monoclinic CoFeSe$_4$ (cobalt iron selenide) (P2/m) | r2SCAN+rVV10 | average atomic basin volume of cobalt from Bader analysis: 10.2 Å3 | average atomic basin volume of iron from Bader analysis: 10.3 Å3 | average atomic basin volume of selenium from Bader analysis: 22.7 Å3
tetragonal Gd$_2$CuO$_4$ (gadolinium copper oxide) (I4/mmm) | r2SCAN | average atomic basin volume of gadolinium from Bader analysis: 14.0 Å3 | average atomic basin volume of copper from Bader analysis: 11.7 Å3 | average atomic basin volume of oxygen from Bader analysis: 12.4 Å3
Lu2Co3Si5 (C2/c) | r2SCAN | average atomic basin volume of lutetium from Bader analysis: 13.3 Å3 | average atomic basin volume of cobalt from Bader analysis: 13.8 Å3 | average atomic basin volume of silicon from Bader analysis: 14.5 Å3
hexagonal Nb$_2$MnAl$_3$ intermetallic (P6$_3$/mmc) | r2SCAN | average atomic basin volume of niobium from Bader analysis: 17.6 Å3 | average atomic basin volume of manganese from Bader analysis: 18.1 Å3 | average atomic basin volume of aluminum from Bader analysis: 13.3 Å3
tetragonal Y$_5$Mg$_4$Ru$_4$ intermetallic (I4/m) | r2SCAN | average atomic basin volume of yttrium from Bader analysis: 17.3 Å3 | average atomic basin volume of magnesium from Bader analysis: 8.0 Å3 | average atomic basin volume of ruthenium from Bader analysis: 39.7 Å3
cubic perovskite RbHgF$_3$ | r2SCAN | average atomic basin volume of rubidium from Bader analysis: 27.4 Å3 | average atomic basin volume of mercury from Bader analysis: 17.5 Å3 | average atomic basin volume of fluorine from Bader analysis: 16.2 Å3
LaRhC2 (P41) | r2SCAN | average atomic basin volume of lanthanum from Bader analysis: 20.0 Å3 | average atomic basin volume of rhodium from Bader analysis: 18.5 Å3 | average atomic basin volume of carbon from Bader analysis: 11.1 Å3
tetragonal TiCrPt$_6$ intermetallic (P4/mmm) | r2SCAN | average atomic basin volume of titanium from Bader analysis: 8.6 Å3 | average atomic basin volume of chromium from Bader analysis: 9.7 Å3 | average atomic basin volume of platinum from Bader analysis: 16.9 Å3
tetragonal SrPd$_4$Si$_4$ (strontium palladium silicide) (I4/m) | r2SCAN | average atomic basin volume of strontium from Bader analysis: 20.1 Å3 | average atomic basin volume of palladium from Bader analysis: 21.7 Å3 | average atomic basin volume of silicon from Bader analysis: 13.4 Å3
CoPtNpO6 (P-31c) | r2SCAN+U | average atomic basin volume of cobalt from Bader analysis: 9.3 Å3 | average atomic basin volume of platinum from Bader analysis: 12.4 Å3 | average atomic basin volume of neptunium from Bader analysis: 13.9 Å3 | average atomic basin volume of oxygen from Bader analysis: 11.8 Å3
trigonal PON (P3$_2$) | r2SCAN | average atomic basin volume of phosphorus from Bader analysis: 3.0 Å3 | average atomic basin volume of oxygen from Bader analysis: 13.6 Å3 | average atomic basin volume of nitrogen from Bader analysis: 16.9 Å3
tetragonal Sr$_2$MgPt$_7$P$_3$ (strontium magnesium platinum phosphide) (I-4m2) | r2SCAN | average atomic basin volume of strontium from Bader analysis: 15.8 Å3 | average atomic basin volume of magnesium from Bader analysis: 5.2 Å3 | average atomic basin volume of platinum from Bader analysis: 20.8 Å3 | average atomic basin volume of phosphorus from Bader analysis: 15.0 Å3
tetragonal Mg$_2$NiIr$_5$B$_2$ (magnesium nickel iridium boride) (P4/mbm) | r2SCAN | average atomic basin volume of magnesium from Bader analysis: 5.0 Å3 | average atomic basin volume of nickel from Bader analysis: 9.9 Å3 | average atomic basin volume of iridium from Bader analysis: 18.8 Å3 | average atomic basin volume of boron from Bader analysis: 6.3 Å3
C24H28Cl4N4O4Pt (P-1) | r2SCAN+rVV10 | average atomic basin volume of nitrogen from Bader analysis: 13.6 Å3 | average atomic basin volume of hydrogen from Bader analysis: 6.3 Å3 | average atomic basin volume of platinum from Bader analysis: 13.7 Å3 | average atomic basin volume of carbon from Bader analysis: 10.0 Å3 | average atomic basin volume of oxygen from Bader analysis: 15.4 Å3 | average atomic basin volume of chlorine from Bader analysis: 31.1 Å3
Ag2HgSiTeSe3 (Cm) | r2SCAN+rVV10 | average atomic basin volume of silver from Bader analysis: 23.1 Å3 | average atomic basin volume of mercury from Bader analysis: 27.4 Å3 | average atomic basin volume of silicon from Bader analysis: 10.6 Å3 | average atomic basin volume of tellurium from Bader analysis: 35.9 Å3 | average atomic basin volume of selenium from Bader analysis: 30.3 Å3
rhombohedral Y$_3$ZrNi$_8$ intermetallic (R3m) | r2SCAN | average atomic basin volume of yttrium from Bader analysis: 14.2 Å3 | average atomic basin volume of zirconium from Bader analysis: 14.7 Å3 | average atomic basin volume of nickel from Bader analysis: 14.9 Å3
LaY3Cr4O12 (Pm) | r2SCAN+U | average atomic basin volume of lanthanum from Bader analysis: 16.6 Å3 | average atomic basin volume of yttrium from Bader analysis: 12.1 Å3 | average atomic basin volume of chromium from Bader analysis: 7.5 Å3 | average atomic basin volume of oxygen from Bader analysis: 11.8 Å3
C16H12CoN6S2 (C2/c) | r2SCAN+rVV10 | average atomic basin volume of cobalt from Bader analysis: 9.2 Å3 | average atomic basin volume of carbon from Bader analysis: 10.4 Å3 | average atomic basin volume of nitrogen from Bader analysis: 16.8 Å3 | average atomic basin volume of hydrogen from Bader analysis: 5.5 Å3 | average atomic basin volume of sulfur from Bader analysis: 30.5 Å3
C4H8N2O (P21/c) | r2SCAN+rVV10 | average atomic basin volume of carbon from Bader analysis: 7.3 Å3 | average atomic basin volume of hydrogen from Bader analysis: 5.6 Å3 | average atomic basin volume of oxygen from Bader analysis: 17.0 Å3 | average atomic basin volume of nitrogen from Bader analysis: 12.1 Å3
tetragonal Ba$_2$Ag$_3$SnSb$_4$ (barium silver tin antimonide) (P-4m2) | r2SCAN+rVV10 | average atomic basin volume of barium from Bader analysis: 28.7 Å3 | average atomic basin volume of silver from Bader analysis: 23.1 Å3 | average atomic basin volume of tin from Bader analysis: 27.8 Å3 | average atomic basin volume of antimony from Bader analysis: 32.4 Å3
monoclinic Y$_6$SnGe$_2$Te$_3$ (C2/m) | r2SCAN+rVV10 | average atomic basin volume of yttrium from Bader analysis: 16.8 Å3 | average atomic basin volume of tin from Bader analysis: 40.9 Å3 | average atomic basin volume of germanium from Bader analysis: 36.4 Å3 | average atomic basin volume of tellurium from Bader analysis: 41.4 Å3
monoclinic KSrSnCl$_5$ (potassium strontium tin chloride) (C2/c) | r2SCAN+rVV10 | average atomic basin volume of potassium from Bader analysis: 22.1 Å3 | average atomic basin volume of strontium from Bader analysis: 19.0 Å3 | average atomic basin volume of tin from Bader analysis: 24.5 Å3 | average atomic basin volume of chlorine from Bader analysis: 35.4 Å3
tetragonal LiY$_4$Ru$_3$ intermetallic (P4/mmm) | r2SCAN | average atomic basin volume of lithium from Bader analysis: 3.7 Å3 | average atomic basin volume of yttrium from Bader analysis: 16.6 Å3 | average atomic basin volume of ruthenium from Bader analysis: 30.8 Å3
orthorhombic BaNiUS$_3$ (barium nickel uranium sulfide) (Cmcm) | r2SCAN | average atomic basin volume of barium from Bader analysis: 25.9 Å3 | average atomic basin volume of nickel from Bader analysis: 13.3 Å3 | average atomic basin volume of uranium from Bader analysis: 19.5 Å3 | average atomic basin volume of sulfur from Bader analysis: 26.0 Å3
InI2Br (P1) | r2SCAN+rVV10 | average atomic basin volume of indium from Bader analysis: 16.8 Å3 | average atomic basin volume of iodine from Bader analysis: 45.4 Å3 | average atomic basin volume of bromine from Bader analysis: 38.4 Å3
tetragonal PtCrTaO$_6$ (platinum chromium tantalum oxide) (P4$_2$nm) | r2SCAN+U | average atomic basin volume of platinum from Bader analysis: 12.3 Å3 | average atomic basin volume of chromium from Bader analysis: 7.7 Å3 | average atomic basin volume of tantalum from Bader analysis: 9.0 Å3 | average atomic basin volume of oxygen from Bader analysis: 11.5 Å3
triclinic CaAgP$_3$O$_9$ (P-1) | r2SCAN | average atomic basin volume of silver from Bader analysis: 19.0 Å3 | average atomic basin volume of calcium from Bader analysis: 11.7 Å3 | average atomic basin volume of phosphorus from Bader analysis: 2.9 Å3 | average atomic basin volume of oxygen from Bader analysis: 15.4 Å3
cubic YMgCu$_4$ intermetallic (F-43m) | r2SCAN | average atomic basin volume of yttrium from Bader analysis: 15.4 Å3 | average atomic basin volume of magnesium from Bader analysis: 6.5 Å3 | average atomic basin volume of copper from Bader analysis: 17.6 Å3
YZr2Rh (Immm) | r2SCAN | average atomic basin volume of yttrium from Bader analysis: 16.6 Å3 | average atomic basin volume of zirconium from Bader analysis: 21.5 Å3 | average atomic basin volume of rhodium from Bader analysis: 29.0 Å3
monoclinic Tl$_2$VSe$_2$F (P2$_1$/m) | r2SCAN | average atomic basin volume of thallium from Bader analysis: 28.2 Å3 | average atomic basin volume of vanadium from Bader analysis: 11.1 Å3 | average atomic basin volume of selenium from Bader analysis: 28.0 Å3 | average atomic basin volume of fluorine from Bader analysis: 14.9 Å3
hexagonal Mg$_2$NiAs$_2$ (magnesium nickel arsenide) (P6$_3$/mmc) | r2SCAN | average atomic basin volume of magnesium from Bader analysis: 5.9 Å3 | average atomic basin volume of nickel from Bader analysis: 15.3 Å3 | average atomic basin volume of arsenic from Bader analysis: 29.1 Å3
orthorhombic AgAsSe (Pnma) | r2SCAN+rVV10 | average atomic basin volume of silver from Bader analysis: 23.4 Å3 | average atomic basin volume of arsenic from Bader analysis: 23.5 Å3 | average atomic basin volume of selenium from Bader analysis: 28.3 Å3